aluminum arsenide, neutral As monovacancy (V_As), 32-atom cell, As-rich by DFT (PBE) -> formation energy 4.20 eV
sodium yttrium sulfide (R-3m), neutral native Na interstitial (Na_i), 28-atom cell, from the pure elements by DFT (PBEsol) -> formation energy 1.37 eV
TaNbC (P3m1), neutral Ta interstitial, 27-atom cell, from the pure elements by PET-OMAD-S (machine-learned potential) -> formation energy 7.08 eV
scheelite hafnium germanate, neutral O monovacancy (V_O), 24-atom cell, from the pure elements by DFT (PBEsol) (remark: doubtful) -> formation energy 4.14 eV
Bi2Sb2SeTe5 (P1), neutral Bi-on-Sb antisite (next to 1 Se and 5 Te), 30-atom cell, from the pure elements by r²SCAN+D3(BJ) -> formation energy -0.32 eV
SiO2 (Pna21), neutral O vacancy (site 1 of 2), 24-atom cell, O-rich by SevenNet-0 (machine-learned potential) -> formation energy 5.21 eV
ordered Sn1.5Ge0.5SiN4 (Pm), neutral Sn-on-Si antisite defect (Sn_Si) (site 1 of 2), 28-atom cell, from the pure elements by SevenNet-0 (machine-learned potential) -> formation energy 3.40 eV
HfTiGeSi3 (C2), neutral Hf-on-Ge antisite, 36-atom cell, from the pure elements by DFT (PBEsol) -> formation energy 1.26 eV
GeSi10Sn (P1), neutral H interstitial defect (H_i), 24-atom cell, from the pure elements by DFT (PBE) -> formation energy 1.25 eV
HfPtSe6Sn (P3m1), neutral Hf monovacancy (V_Hf), 36-atom cell, from the pure elements by DFT (PBE) (remark: doubtful: it includes the strain energy of another functional's geometry) -> formation energy 6.55 eV
ordered Sn0.125Ge0.625Si0.25 (P3m1), neutral Ge-on-Si antisite defect (Ge_Si) (site 1 of 2), 32-atom cell, from the pure elements by DFT (PBEsol) -> formation energy -0.06 eV
L10 NiZn (P4/mmm), neutral Zn monovacancy (V_Zn), under +3% of biaxial strain in the (001) plane, 32-atom cell, Zn-rich by PET-OMat-S (machine-learned potential) -> formation energy 1.96 eV